At the PBEsol level, indium and tantalum co-doped o-ZrO2 (Pbcn), dopant contents 6.25% In and 6.25% Ta of cation sites (stress-free, one quasi-random Zr28In2Ta2O64 cell) (remark: not checked against measurements) shows a shortest pseudocubic lattice parameter of 4.972 Å, an intermediate-length cell edge in the pseudocubic setting of 5.192 Å and a pseudocubic long-axis length of 5.680 Å.